DFT results

Task: estimate the DFT (r2SCAN) result for MgPtGe [No. 62].
Answer: E_form -0.62 eV/atom

Q: What does r²SCAN+rVV10 give for NaLiBeI4 [No. 82]?
A: The E_form is -1.04 eV/atom.

Task: estimate the DFT (r2SCAN) result for RuCuBe2 [No. 225].
Answer: E_form -0.25 eV/atom

Task: estimate the DFT (r2SCAN) result for RbTlI3Br [No. 107].
Answer: E_form -0.90 eV/atom

Task: estimate the DFT-PBEsol result for Zr3Pb [No. 63].
Answer: E_form -0.22 eV/atom

Task: estimate the r²SCAN+U result for double perovskite Tl2NiMnO6.
Answer: E_form -1.24 eV/atom

Q: What does DFT-PBEsol give for La2Al2Br [No. 194]?
A: The E_form is -0.87 eV/atom.

Q: What does DFT (r2SCAN) give for Rb2SnP2 [No. 72]?
A: The E_form is -0.48 eV/atom.

Q: What does r²SCAN+rVV10 give for TmAgGe2S4 [No. 8]?
A: The E_form is -0.88 eV/atom.

Task: estimate the DFT (r2SCAN) result for LaYPt2Si2 [No. 187].
Answer: E_form -1.24 eV/atom

Task: estimate the DFT (r2SCAN) result for PtGa4 [No. 123].
Answer: E_form -0.33 eV/atom

Q: What does DFT (r2SCAN) give for NaLiSO4 [P212121]?
A: The E_form is -2.00 eV/atom.

Task: estimate the r²SCAN+D3 result for CaSiAsBr3 [No. 156].
Answer: E_form -1.30 eV/atom

Q: What does r²SCAN+rVV10 give for KLuF4 [No. 63]?
A: The E_form is -3.92 eV/atom.

Q: What does DFT (r2SCAN) give for CaRh2PdB2 [No. 65]?
A: The E_form is -0.58 eV/atom.

Q: What does r²SCAN+rVV10 give for TeSeO4 [No. 46]?
A: The E_form is -0.95 eV/atom.

Q: What does r²SCAN+rVV10 give for BeInN [P4/nmm]?
A: The E_form is -0.52 eV/atom.

Q: What does r²SCAN+rVV10 give for Sr3Sc2O5I2 [I213]?
A: The E_form is -3.03 eV/atom.

Task: estimate the hybrid DFT (HSE06) result for CuAlAsI [No. 25].
Answer: E_form -0.28 eV/atom

Q: What does DFT-PBEsol give for PaPtP [P63/mmc]?
A: The E_form is -1.13 eV/atom.

Experimentally, RbBr3 (Pnma) has a formation enthalpy of -100 kcal/mol (298 K).
Q: What does r²SCAN+rVV10 give for RbBr3 [No. 63]?
A: The E_form is -1.03 eV/atom.

Task: estimate the DFT (r2SCAN) result for Y3Ni2 [No. 148].
Answer: E_form -0.28 eV/atom

Q: What does DFT (r2SCAN) give for CsZnNbTe4 [No. 82]?
A: The E_form is -0.69 eV/atom.

Task: estimate the r²SCAN+rVV10 result for Tc4Ru [P-3m1].
Answer: E_form 0.04 eV/atom